Calculated properties

Formula & Space group & System & Method & Remark & Result \\
\hline
gas-phase dissociative ionization e⁻ + NEtMe2 → CH2NMe2⁺ + CH3 + 2 e⁻ & - & parent molecule: ethyldimethylamine & B2GP-PLYP-D3(BJ)//ωB97X-D3(BJ) & this method's mean absolute error is over its lab check's limit & thermodynamic energy threshold E$_{thr}$ at 0 K 8.77 eV \\
rock-salt GaN co-doped with 8.33 at.% Mg and 8.33 at.% Si (cation basis) & - & fully relaxed, single Ga$_{40}$Mg$_4$Si$_4$N$_{48}$ SQS & r2SCAN+rVV10 & - & mean atomic charge of Ga from Bader analysis 1.76 e; mean atomic charge of Si from Bader analysis 3.10 e; mean atomic charge of Mg from Bader analysis 1.72 e; mean atomic charge of N from Bader analysis -1.87 e \\
atomic N adsorbed on bare TiN(111), ending in Ti & - & surface coverage 1.08 /nm² & rev-vdW-DF2 & the same calculation in r2SCAN+rVV10 missed its lab check & E$_{slab}$+ads − E$_{slab}$ − E$_{ads}$,free -7.94 eV; adsorption energy per half N$_2$ molecule consumed, free N$_2$ as reference -2.78 eV \\
LuSi & Cmcm & interstitial Cl & RPBE & not checked against measurements & formation energy relative to the most stable Cl site in the extreme Lu-rich limit, where a native defect has zero formation energy 2.95 eV; formation energy relative to the most stable Cl site in the extreme Si-rich limit, where a native defect has zero formation energy 0.79 eV; formation energy relative to the most stable Cl site, at the midpoint of the chemical potential range 1.41 eV \\
amorphous AlOF & - & reaction Al* + 3 F* + 2 SiBr4(g) → Al vacancy + AlFBr2(g) + 2 SiFBr3(g) at a top Al atom (originally bonded to 4 F and 2 O), reconstructed surface, 1.39 nm² cell & r2SCAN+rVV10 & this method missed its lab check on which materials etch; one site of one small amorphous model & ΔE$_{overall}$ per atom removed 4.93 eV \\
atomic P on the Si-terminated C54-TiSi2(111) surface & - & axes a < b < c, 1.5 P atoms/nm², most stable site & rev-vdW-DF2 & this method missed its lab check on pure metals; the clean surface is partly reconstructed & E$_{ads}$(P) vs. PH$_3$(g) − 3/2 H$_2$(g) (exothermic if < 0) -0.90 eV \\
Si$_{28}$B$_6$P$_4$O$_{75}$ model of BPSG with three B and two P for every 14 Si & - & reaction P=O + H2O → P(OH)-OH of one molecule with one P=O bond, minimum over the sampled bonds of this type & r2SCAN on r2SCAN+rVV10 geometries & the same calculation in r2SCAN+rVV10 missed its lab check on reaction energies; the glass is a bond-switching model & energy of reaction from the separated gas molecule and glass, negative when energetically favored -0.64 eV \\
aqueous conversion of [Hf(C6H4O2)(OH)2(H2O)2] (distorted octahedral, singlet, ligand bound by 2 phenolic O) to [Hf(C6H5O2)(OH)3(H2O)2] (octahedral, singlet, ligand bound by 1 phenolic O, protonated at phenolic O) & - & balanced by liquid water; ligand, in any protonation state: catecholate & LC-ωPBE-D3(BJ)/SMD//B3LYP-D4 with no outer waters & not checked against measurements & change in standard Gibbs free energy at 25 °C 15.7 kJ/mol \\
dried amorphous SiO2, with strained, exposed Si and 1.4 free OH per nm² & - & S atom (bonded to H and C, and to Si of the surface) of intact adsorbed BuSH, coverage 0.69 per nm² & r2SCAN ΔSCF on r2SCAN+rVV10 geometries & not checked against measurements; one small patch, and a learned potential made the glass; the surface is metastable, as it has a lower form & core-level S 2p3/2 binding-energy shift (relative to S bonded to H and C in gaseous BuSH) 1.76 eV; initial-state part of the S 2p3/2 shift (relative to S bonded to H and C in gaseous BuSH) 2.82 eV; final-state (screening) part of the S 2p3/2 shift (relative to S bonded to H and C in gaseous BuSH) -1.06 eV \\
non-crystalline In–Ga–Zn oxide with [In]:[Ga]:[Zn] = 2:1:3 & - & O atom (bonded to 3 In and 1 Zn at 2.07 to 2.24 Å), quenched sample no. 1, free of defects & HSE06 on r2SCAN geometries & such values missed their lab check; a learned potential made the glass & ¹⁷O QCC (C_Q) 3.23 MHz \\
amorphous HfO2 with 6.7 F per nm² & - & ligand transfer F* + AlCl(CH3)2 → Cl* + AlF(CH3)2, which hands Cl to a top Hf atom (originally bonded to 5 F and 1 O), 1.19 nm² cell & r2SCAN+rVV10 & one patch of a glass that a learned potential made; the surface is metastable, as it has a lower form & new Cl–Hf bond length in the product 2.35 angstrom \\
cubic Rh (elemental rhodium) & No. 225 & C atoms dispersed at random in the lattice interstices, N$_{defects}$/N$_{sites}$ = 5.8/100, static ions, directional average & r2SCAN + Kubo-Greenwood on PBEsol geometries & not checked against measurements & residual electrical resistivity 9.0 μΩ-cm; concentration-normalised residual resistivity of the defects 1.6 μΩ cm per % of sites \\
w-AlN:Gd with Gd at 16.7% of cation sites & - & (0001) epitaxial film, -3% biaxial strain, alloy modeled by one Al$_{40}$Gd$_8$N$_{48}$ SQS & r2SCAN+rVV10 & - & average Born effective charge of Al perpendicular to the c axis 2.58 e; average Born effective charge of Al along the c axis 2.70 e; average Born effective charge of Gd perpendicular to the c axis 3.28 e; average Born effective charge of Gd along the c axis 3.40 e; average Born effective charge of N perpendicular to the c axis -2.70 e; average Born effective charge of N along the c axis -2.81 e \\
InGaZnO$_4$ (amorphous, low density, 5.24 g/cm³) & - & In atom (neighbours O at 2.10, 2.11, 2.12, 2.14 and 2.17 Å; nearest metal Ga at 3.13 Å; 4.79 Å from the defect) at an O vacancy (charge +1; the missing O was bonded to 2 Ga and 2 Zn; nearest metals Ga at 1.7 Å, Zn at 2.1 Å, Zn at 2.3 Å, Ga at 2.6 Å and Zn at 3.5 Å) & HSE06 on r2SCAN geometries & not checked against measurements; a learned potential made the glass; the structure isn't a minimum in HSE06; this method's Ga and In couplings were 30 to 70% too small in two measured radicals; the isotropic part lacks core polarization; this form is never the stable one in HSE06 & A$_{iso}$(¹¹⁵In) 135 MHz; ¹¹⁵In hyperfine interaction along the principal axis of weakest coupling 131 MHz; principal ¹¹⁵In hyperfine coupling constant of intermediate magnitude 131 MHz; largest-magnitude eigenvalue of the In-115 hyperfine matrix 143 MHz \\
4H-carborundum & - & Mn substituting for Si ($\mathrm{Mn_{Si}}$), 4H polytype, charge +1, spin 1, on the hexagonal site of Si, about C3v symmetry, nucleus: C with 4 Si at 1.87 to 1.90 Å, 3.61 Å from the atom with the most spin, mean of 3 alike & DD-PBE0 on HSE06 geometries & may be spin-contaminated & isotropic ¹³C hyperfine coupling constant 0.63 MHz; ¹³C anisotropic hyperfine parameter b (A∥ = a + 2b) 0.53 MHz; net spin within the atom's Voronoi cell 0.000 electrons \\
untwisted (0°) bilayer of ZrS$_2$ atop GaSe with the bottom-to-top stacking sequence AbbA BcA & - & bottom-up stacking notation, uppercase anions, strained into a commensurate 1×1 cell & rev-vdW-DF2 with spin-orbit coupling & not checked against measurements & valence-band maximum (VBM) energy referenced to the upper vacuum level, at a fraction 0.14 of the path from Γ to K -6.000 eV; contribution of layer 1 from the bottom to the valence band maximum 88 %; contribution of layer 2 from the bottom to the valence band maximum 12 %; vacuum-aligned CBM at M (top-side vacuum reference) -5.426 eV; layer 1 character of the conduction-band minimum (bottom layer = 1) 1 %; layer 2 character of the conduction-band minimum (bottom layer = 1) 99 % \\
Ge-doped anatase TiO$_2$ (3 Ge replacing Ti per 8 f.u.) & - & space group P2, single quasi-random configuration, referred to ideal anatase axes with a ≤ b, one domain at 0 K, cell clamped at its stress-free size and shape & DFT-LDA & the same calculation in r2SCAN+rVV10 missed its lab check & static relative permittivity ε$_r$ (lowest principal value) 18.4; second-largest principal static dielectric constant 23.8; largest principal component of the total (electronic + ionic) static dielectric tensor 28.3 \\
gaseous SbH2I⁻ & - & doublet, anion of: dihydridoiodoantimony & ωB97X-D3(BJ) & - & Hirshfeld charge q(Sb) -0.17 e; charge on each hydrogen atom by Hirshfeld partitioning -0.09 e; Hirshfeld charge q(I) -0.66 e; Hirshfeld spin population on the Sb atom 0.72; per-atom H Hirshfeld spin population 0.01; Hirshfeld spin population on the I atom 0.24 \\
bare Cu(111) & - & reaction HfCp(NMe2)3 → C11H22HfN3* + H* (by C-H scission; HfCp(NMe2)3 = (cyclopentadienyl)tris(dimethylamido)hafnium) at a full inhibitor layer of butyl(dimethylamino)dimethylsilane (bound by SiMe2(nBu)(NMe2) → SiC8H20N* + ½ H2; 1.3 per nm²), 1.48 nm² cell, gas at 10 Pa & transition-state theory on r2SCAN+rVV10 & not checked against measurements; a product has no bond to the surface, and might desorb; assumes that the H is carried off; with estimated vibrations & log10 of the net rate per site in s⁻¹ at 150 °C, ignoring competing reactions -5.5; log10 of the net rate per site in s⁻¹ at 250 °C, ignoring competing reactions -5.0; log10 of the net rate per site in s⁻¹ at 350 °C, ignoring competing reactions -4.6 \\
bare Ir(111) & - & surface Ir atom (bonded to H and 9 Ir; 0.1 Å above the adsorbate-free surface's top heavy atom) beside intact adsorbed SiH(NMe2)3, coverage 0.98 per nm² & r2SCAN+rVV10 & at best metastable, as a reacted form is lower & bond distance R(Ir–H) 1.69 angstrom; d$_{min}$(Ir–Ir) 2.73 angstrom; largest bonded Ir–Ir distance 2.74 angstrom \\
H$_3$PO$_4$-mediated Si–O bond scission in the SiO$_2$ model cluster Si(OSiH$_3$)$_3$-OH in water & - & 1 M etchant, 3 more waters treated explicitly, associative channel & LC-ωPBE-D3(BJ)/SMD//B3LYP-D4 & this method missed its lab check; the change with temperature is unreliable & decadic logarithm of the Eyring–Polanyi rate per bond in s⁻¹ at 80 °C with etchant at 1 mol dm⁻³ 1.3; decadic logarithm of the Eyring–Polanyi rate per bond in s⁻¹ at 160 °C with etchant at 1 mol dm⁻³ 1.2 \\
clean (110) surface of tungsten & - & reaction Zr(NMe2)4 → C8H23N4Zr* + H* (by C-H scission; Zr(NMe2)4 = tetrakis(dimethylamido)zirconium) at a full inhibitor layer of (dimethylamino)trimethylsilane (bound by SiMe3(NMe2) → SiC5H14N* + ½ H2; 2.0 per nm²), lateral cell area 1.48 nm², under 10 Pa of gas & transition-state theory on r2SCAN+rVV10 & not checked against measurements; an unconfirmed saddle; the inhibitors move aside, over an unknown barrier; with estimated vibrations & Arrhenius activation energy E$_a$ with the adsorbed state as initial state, T = 250 °C 0.63 eV; log10 of the prefactor of the reaction from the adsorbed state in s⁻¹ at 250 °C 8.0; log10 of the rate constant from the adsorbed state in s⁻¹ at 250 °C 1.9; log10 of the reactive uptake coefficient at 250 °C -11.7 \\
clean (110) surface of molybdenum & - & MoOCl4 adsorbed on a full inhibitor layer of (dimethylamino)trimethylsilane (bound by SiMe3(NMe2) → SiC5H14N* + ½ H2; 2.0 per nm²), less one molecule per cell,, lateral cell area 1.54 nm², under 10 Pa of gas & transition-state theory on r2SCAN+rVV10 & not checked against measurements; with estimated vibrations & log10 of the equilibrium fractional coverage by the intact molecule at 400 °C, ignoring reactions 0.0 \\
non-crystalline In–Ga–Zn oxide with [In]:[Ga]:[Zn] = 4:1:1 & - & O atom (bonded to 3 In and 1 Zn; 3.87 Å from the defect) at an O vacancy holding two H (charge +2; as one H on metal and a hydroxyl; the missing O was bonded to 3 In and 1 Ga; nearest metals In at 2.2 Å, In at 2.2 Å, In at 2.3 Å, Ga at 2.4 Å and In at 3.1 Å) & r2SCAN meta-GGA & not checked against measurements; a learned potential made the glass; without the cell's charged background, about 0.2 eV higher per unit of positive charge; with the core hole its sign may differ & O 1s binding energy shift without final-state effects, relative to the O average in the defect-free film 0.19 eV; O 1s BE shift (initial state only, same atom, defective minus pristine) 0.25 eV \\
amorphous InGaO_x (In/Ga = 3/1) & - & O atom (bonded to 2 In and 2 Ga; to 2 In and 1 Ga without the defect; 2.51 Å from the defect) at an O vacancy holding two H (charge 0; as two H on metals; the missing O was bonded to 1 In and 2 Ga; nearest metals Ga at 1.9 Å, Ga at 2.0 Å, In at 2.3 Å, In at 3.2 Å and Ga at 3.2 Å) & r2SCAN meta-GGA & not checked against measurements; a learned potential made the glass; with the core hole its sign may differ & O 1s binding energy shift without final-state effects, relative to the O average in the defect-free film 0.34 eV; O 1s BE shift (initial state only, same atom, defective minus pristine) 0.43 eV \\
gaseous CuCp(SMe2)⁺ & - & doublet, cation of: (cyclopentadienyl)(dimethyl sulfide)copper & ωB97X-D3(BJ) & - & ZPE 4.361 eV \\
Gd-substituted polar orthorhombic ZrO$_2$ with Gd on 6.25% of cation sites and 1.56% of the O sites vacant to compensate it & - & (001) film, -1% biaxial strain, Zr$_{30}$Gd$_2$O$_{63}$ SQS cell, single domain, axis 1 = long axis, axis 3 ∥ P (fluorite reference) & r2SCAN meta-GGA & not checked against measurements & stiffness tensor element c$_{11}$ 368 GPa; stiffness tensor element c$_{22}$ 386 GPa; stiffness tensor element c$_{33}$ 400 GPa; stiffness tensor element c$_{23}$ 141 GPa; stiffness tensor element c$_{13}$ 121 GPa; stiffness tensor element c$_{12}$ 164 GPa \\
gas-phase dissociative electron attachment e⁻ + Sn(NMe2)4 → Sn(NMe2)3 + NMe2⁻ & - & - & ωB97M-V//ωB97X-D3(BJ) & not checked against measurements & thermodynamic energy threshold E$_{thr}$ at 0 K 1.96 eV \\
an isolated pair of neutral Xe and Hf atoms & - & lowest electronic state found, classical scattering by the repulsive part of the potential, by centre-of-mass energy & scalar-relativistic CCSD(T) & not checked against measurements & MTCS at 100 eV 6.08 Å²; MTCS at 300 eV 3.79 Å² \\
non-crystalline In–Ga–Zn oxide with [In]:[Ga]:[Zn] = 10:1:1 & - & O atom (neighbours In at 2.14 Å (which has 6 O), In at 2.17 Å (6 O), In at 2.20 Å (6 O)), melt-quench model no. 1, without defects, 1 eV smearing, energy calibration from the experimental ZnO peak position & r2SCAN with a full core hole & such values missed their lab check; a learned potential made the glass & rising-edge energy at 0.25 Mb in the O K-edge absorption spectrum 531.53 eV; E$_{centroid}$ (O K-edge XAS, 528–548 eV) 537.88 eV; 1st peak energy in O K-XANES (of 3 peaks) 533.2 eV; O K-edge NEXAFS peak energy (2nd peak out of 3) 537.5 eV; E$_{peak}$ (O K-edge absorption, peak 3 of 3) 546.0 eV \\
dimer-reconstructed Si(100)-(2×1) surface with each dimer atom capped by one H & - & etch step (*Ge)2(*SiH)SiF + HF(g) + H2O(g) → (*Ge)(*SiH)SiF2 + *GeH + H2O(g) (HF breaking the Si-Ge back bond, with H2O as the proton's relay; Ge in place of two of the site's Si neighbours), lateral cell area of 1.18 nm² & r2SCAN+rVV10 & - & ZPVE correction to the pre-reaction co-adsorption energy of both molecules 0.18 eV; ΔE$_{ZPE}$ for the reaction, from isolated reactants to isolated products 0.01 eV \\
the gas-phase ion-pair formation e⁻ + GeF3(OH) → GeF2(OH)⁺ + F⁻ + e⁻ & - & - & r2SCAN-D4//ωB97X-D3(BJ) & not checked against measurements & thermodynamic energy threshold E$_{thr}$ at 0 K 11.25 eV \\